Computed values

Compound	Symmetry	Functional	Formation energy [eV per atom]
orthorhombic CePdGa	Pnma, #62	DFT-r2SCAN	-0.86